Calculated properties

crystal  space group  case  method  remark  result
β-Si3N4  P63/m  P on Si's site next to Ti on Si's site, charge +1  DFT (r2SCAN)  -  Q_N (Bader, single atom at r = 1.0 Å from the defect centre) -2.06 e; average net Bader charge of 2 nitrogen atoms at a distance of 2.2 Å from the defect centre -2.24 e; average net Bader charge of 2 nitrogen atoms at a distance of 2.4 Å from the defect centre -2.03 e; Q_Si (Bader, single atom at r = 2.7 Å from the defect centre) 3.08 e; Q_N (Bader, single atom at r = 3.0 Å from the defect centre) -2.24 e; partial charge q from Bader analysis of one N atom 3.3 Å away from the defect center, the lower in signed value of 2 types there -2.31 e
clean (010) face of orthorhombic NiSi (Pnma, shortest axis b)  -  N atom (in C2H6N; bonded to 2 C, and to Si and Ni of the surface) of reacted Ta(NMe2)5 (split into C8H24N4Ta (on Ni and Si) and C2H6N (on Ni and Si)), coverage = 0.44/nm2  r2SCAN on r2SCAN+rVV10 geometries  the thin slab distorts; the surface is metastable, as it has a lower form; other products may be lower  Bader atomic charge q(N) in the electronic ground state -1.46 e; final-state partial charge on N from Bader analysis, including the charge of the core hole -1.31 e; increase in the adsorbate's Bader electron population with the core hole (an overestimate of the charge transfer) 0.50
1 ML H(fcc)/Ru(0001)  -  N atom (bonded to 2 C and Si) of intact adsorbed SiH3(NMe2), coverage = 0.99/nm2  r2SCAN on r2SCAN+rVV10 geometries  -  Bader atomic charge q(N) in the electronic ground state -1.47 e; final-state partial charge on N from Bader analysis, including the charge of the core hole -1.32 e; increase in the adsorbate's Bader electron population with the core hole (an overestimate of the charge transfer) 0.58
amorphous Al2O3 with a surface OH density of 7.2 nm⁻²  -  N atom (bonded to 2 C and Mo) of intact adsorbed Mo(NtBu)2(NMe2)2, coverage = 0.45/nm2  r2SCAN on r2SCAN+rVV10 geometries  one small patch, and a learned potential made the glass; the surface is metastable, as it has a lower form; at best metastable, as a reacted form is lower; a bond of the surface opens  Bader atomic charge q(N) in the electronic ground state -1.16 e; final-state partial charge on N from Bader analysis, including the charge of the core hole -1.14 e; increase in the adsorbate's Bader electron population with the core hole (an overestimate of the charge transfer) 0.09
zinc-blende InP  F-43m  N on P's site next to a vacancy of P, charge +1, atom: N with 4 In at 2.18 to 2.28 Å, part of the defect  DFT (r2SCAN)  -  ground-state q_Bader(N) -1.26 e
pristine surface of amorphous InGaZnO4  -  N atom (in C4H12HfN2; bonded to 2 C and Hf, and to Zn of the surface) of the adsorbed product of the step Hf(NMe2)3* → Hf(NMe2)2* + NMe2* (earlier: Hf(NMe2)4 dissociates at its bond to NMe2), coverage = 0.86/nm2  r2SCAN on r2SCAN+rVV10 geometries  one small patch, and a learned potential made the glass; the product may have lower forms  Bader atomic charge q(N) in the electronic ground state -1.27 e; final-state partial charge on N from Bader analysis, including the charge of the core hole -1.20 e; increase in the adsorbate's Bader electron population with the core hole (an overestimate of the charge transfer) 0.30
non-crystalline Si2N2O with 1.7 NH2, 3.4 OH and 3.4 NH terminations per nm²  -  surface N atom (bonded to 2 H and Si, and to Hf of the adsorbate; level with the adsorbate-free surface's top heavy atom; one of 2 alike) beside intact adsorbed HfCl4, coverage = 0.85/nm2  r2SCAN on r2SCAN+rVV10 geometries  one small patch, and a learned potential made the glass; the surface is metastable, as it has a lower form  Bader atomic charge q(N) in the electronic ground state -1.62 e; final-state partial charge on N from Bader analysis, including the charge of the core hole -1.44 e
TiN(100) (clean surface)  -  surface N atom (bonded to 5 Ti, and to Si of the adsorbate; 0.3 Å above the adsorbate-free surface's top heavy atom) beside intact adsorbed Si(nPr)(OMe)3, coverage = 0.56/nm2  r2SCAN on r2SCAN+rVV10 geometries  -  Bader atomic charge q(N) in the electronic ground state -2.00 e; final-state partial charge on N from Bader analysis, including the charge of the core hole -1.61 e
CoSi  P2_13, #198  N trapped at a vacancy of Co, N coordinated by 3 Si and 1 Co  DFT (r2SCAN)  -  Bader charge on N -2.11 e; QTAIM atomic basin volume of N 11.1 Å³
hydroxylated m-HfO2(-111) surface with terminal OH, bridging OH and H2O coverages of 2.3, 2.3 and 2.3 nm⁻²  -  N atom (in C6H19HfN3; bonded to 2 C and Hf, and to Hf of the surface) of reacted Hf(NMe2)4 (split into C6H19HfN3 (with H from the slab, on Hf and O) and C2H7N (with H from the slab, with no bond to the surface)), coverage = 0.76/nm2  r2SCAN on r2SCAN+rVV10 geometries  other products may be lower  Bader atomic charge q(N) in the electronic ground state -1.31 e; final-state partial charge on N from Bader analysis, including the charge of the core hole -1.21 e; increase in the adsorbate's Bader electron population with the core hole (an overestimate of the charge transfer) 0.22
pristine Cu(111)  -  N atom (in C4H12N2Ti; bonded to 2 C and Ti; one of 2 alike) of the adsorbed product of the step Ti(NMe2)3* → Ti(NMe2)2* + NMe2* (earlier: Ti(NMe2)4 dissociates at its bond to NMe2), coverage = 1.14/nm2  r2SCAN on r2SCAN+rVV10 geometries  the product may have lower forms  Bader atomic charge q(N) in the electronic ground state -1.24 e; peak-to-peak variation of the initial-state nitrogen 1s shift among like atoms 0.10 eV
pristine bixbyite-type In2O3(111)  -  N atom (bonded to 2 C and Hf, and to In of the surface; one of 2 alike) of intact adsorbed Hf(NMe2)4, coverage = 0.56/nm2  r2SCAN on r2SCAN+rVV10 geometries  -  Bader atomic charge q(N) in the electronic ground state -1.27 e; final-state partial charge on N from Bader analysis, including the charge of the core hole -1.21 e; increase in the adsorbate's Bader electron population with the core hole (an overestimate of the charge transfer) 0.23; peak-to-peak variation of the initial-state nitrogen 1s shift among like atoms 0.07 eV
wurtzite GaN  P63mc  As on N's site next to Li on Ga's site, charge 0  DFT (r2SCAN)  HSE06 may give another structure  average net Bader charge of 3 nitrogen atoms at a distance of 2.1 Å from the defect centre -1.55 e; average Bader charge of 3 Ga atoms 3.1 Å from the defect center (lower-valued of 2 types at that distance) 1.40 e; q_Bader(Ga) for one atom 3.1 Å from the defect center (higher of 2 distinct values at this distance) 1.63 e; average net Bader charge of 2 gallium atoms at a distance of 3.3 Å from the defect centre 1.60 e; Q_Ga (Bader, single atom at r = 3.4 Å from the defect centre) 1.58 e; Q_Ga (Bader, single atom at r = 3.5 Å from the defect centre) 1.58 e
TaN(001)/a-Al2O3/TaN(001) MIM structure with 4.8 added oxygen atoms per nm²  -  N atom (bonded to 6 Ta at 2.19 to 2.29 Å; 3.1 Å from the defect's centre; 2.3 Å into the electrode from the electrode's outer plane) at an N vacancy (in the electrode's outer plane) in a stack  DFT (r2SCAN)  one small model of the interface; the stack has a lower, rebuilt form  net atomic charge of N from Bader analysis of the ground state -1.84 e
wurtzite AlN  -  Ge_{Al}-Sc_{Al} associate, charge state +1  DFT (r2SCAN)  -  average net Bader charge of 2 nitrogen atoms at a distance of 3.4 Å from the defect centre -2.41 e; Q_Al (Bader, single atom at r = 3.4 Å from the defect centre) 2.41 e; average net Bader charge of 2 aluminum atoms at a distance of 3.5 Å from the defect centre 2.41 e; Q_N (Bader, single atom at r = 3.5 Å from the defect centre) -2.26 e; average net Bader charge of 4 aluminum atoms at a distance of 4.1 Å from the defect centre 2.41 e
distorted cubic TaN(100) without adsorbates  -  N atom (bonded to 2 C and Si) of intact adsorbed SiH3(NiPr2), coverage = 0.65/nm2  r2SCAN on r2SCAN+rVV10 geometries  the thin slab distorts; the surface is metastable, as it has a lower form; at best metastable, as a reacted form is lower; the hole is probably overscreened in this small cell  final-state partial charge on N from Bader analysis, including the charge of the core hole -1.32 e; increase in the adsorbate's Bader electron population with the core hole (an overestimate of the charge transfer) 0.44
zincblende ZnSe  -  N_{Se}-H_{i} associate, charge 0, atom: N with 1 H at 1.03 Å and 3 Zn at 1.98 to 1.99 Å, part of the defect  DFT (r2SCAN)  -  ground-state q_Bader(N) -1.36 e
metal–insulator–metal stack of o-Hf0.5Zr0.5O2 and two W(001) contacts, enriched in oxygen by 6.0 atoms per nm²  -  added N atom (bonded to 4 W at 1.90 to 2.17 Å; in the electrode's outer plane that the polarization points towards) at interstitial N (in the electrode's outer plane that the polarization points towards) in a stack  DFT (r2SCAN)  one small model of the interface; the stack has a lower, rebuilt form; atoms move off their sites  net atomic charge of N from Bader analysis of the ground state -1.50 e
monoclinic ZrO2(-111) hydroxylated to 4.5 bridged OH groups/nm²  -  N atom (bonded to H, N and C; donating an H bond to O) of intact adsorbed benzotriazole, coverage = 0.75/nm2  r2SCAN on r2SCAN+rVV10 geometries  at best metastable, as a reacted form is lower; a bond of the surface opens  Bader atomic charge q(N) in the electronic ground state -0.85 e; final-state partial charge on N from Bader analysis, including the charge of the core hole -0.91 e; increase in the adsorbate's Bader electron population with the core hole (an overestimate of the charge transfer) 0.15
fluorinated wurtzite ZnO(10-10) (F coverage 11.9 nm⁻²)  -  N atom (bonded to 2 C and Si, and to Zn of the surface) of intact adsorbed SiMe3(NMe2), coverage = 0.75/nm2  r2SCAN on r2SCAN+rVV10 geometries  the surface is metastable, as it has a lower form; a bond of the surface opens  Bader atomic charge q(N) in the electronic ground state -1.44 e; final-state partial charge on N from Bader analysis, including the charge of the core hole -1.30 e; increase in the adsorbate's Bader electron population with the core hole (an overestimate of the charge transfer) 0.19